DFT results

amorphous SiO2 with 4.1 OH per nm², reaction O-H* + InMe3 → O-InMe2* + CH4 (InMe3 = trimethylindium), 1.45 nm² cell, gas at 10 Pa; transition-state theory on rev-vdW-DF2//r2SCAN+rVV10 (remark: this method missed its lab check on sticking probabilities; one patch of a glass that a learned potential made; the slab has a lower form); log10 of the site-normalized net reaction rate in s⁻¹ at 150 °C, with competing channels neglected 4.2; log10 of the site-normalized net reaction rate in s⁻¹ at 250 °C, with competing channels neglected 3.7; log10 of the site-normalized net reaction rate in s⁻¹ at 350 °C, with competing channels neglected 3.0; log10 of the site-normalized net reaction rate in s⁻¹ at 450 °C, with competing channels neglected 2.5
Mo(110) (clean surface), C atom (bonded to O and W, and to 3 Mo of the surface; C-O 1.36 Å, C-W 2.46 Å, C-surface Mo 2.03 to 2.30 Å; one of 2 alike) of intact adsorbed W(CO)6, at a coverage of 0.89/nm²; PBEsol ΔSCF on r2SCAN+rVV10 geometries (remark: its lab check passed, but had no case like this; partly dissociated, with a bond stretched by over 18%); C 1s binding energy (referenced to the Fermi level, calibrated to one measured line) 284.56 eV